DFT results

Formula & Space group & System & Functional & Remark & Result \\
\hline
Co3WTi4 & P4/mmm, No. 123 & - & PET-OMat-S (machine-learned potential) & without LO-TO splitting & highest phonon wavenumber at q = 0 (without LO–TO splitting) 315 cm⁻¹ \\
AuZn5 & P-62m & -0.5% biaxial strain in the (0001) plane & r²SCAN & - & lattice constant a 4.763 Å; cell parameter along the c axis 4.405 Å; D_calc 10.05 g/cm^3; average nearest-neighbor distance ⟨d_NN⟩ 2.709 Å; minimum first-shell coordination distance d_min of Zn 2.704 Å; longest Zn–X distance (X = first-shell neighbor) 2.818 Å \\
MgHgSn2P4 & I-4 & -0.8% uniaxial strain along [001] & MACE-MPA-0 (machine-learned potential) & without LO-TO splitting & highest phonon wavenumber at q = 0 (without LO–TO splitting) 346 cm⁻¹ \\
Sc2YMgO & P4/mmm, No. 123 & - & r²SCAN & - & V/N 20 Å3/atom \\
CuZrGe2 & P4/nmm, No. 129 & - & GGA-PBEsol & - & lowest Γ-point phonon frequency excluding acoustic modes (imaginary reported as negative) 98.63 cm⁻¹ \\
GaCu2CaSi & I4mm, No. 107 & - & r²SCAN & - & average DOS within approximately ±0.2 eV of the Fermi level 0.380 states/eV per atom; orientationally averaged unscreened plasma frequency 6.183 eV; in-plane Drude plasma frequency 5.677 eV; Drude plasma energy ħω_p along the c axis 7.088 eV; bulk resistivity × MFP, directional mean 10.89 10⁻¹⁶ Ω m²; basal-plane ρλ 11.73 10⁻¹⁶ Ω m² \\
HfTiAg & P4/nmm & - & vdW-DF-cx & doubtful: it includes the strain energy of another functional's geometry & E_f -0.1 eV per atom \\
MgSr2P2 & Cmc21, No. 36 & - & LDA & doubtful: it includes the strain energy of another functional's geometry & E_f -1.1 eV per atom \\
Al6N2P2SbAs & P1 & - & PET-OMAD-S (machine-learned potential) & - & E_f -0.6 eV per atom \\
Bi2RbNaSe4 & C2, No. 5 & on the lattice of NaRbBi2S4 & GGA-PBEsol & doubtful & mean clamped-ion dielectric constant 12.17; mean long-wavelength refractive index 3.489 \\
NdCsS2 & P63/mmc, No. 194 & +1.5% biaxial strain in the (0001) plane & GGA-PBEsol & - & V/N 30 Å3/atom \\
Sn2SrCa2O7 & I4/mmm, No. 139 & - & BEEF-vdW & - & V/N 14 Å3/atom \\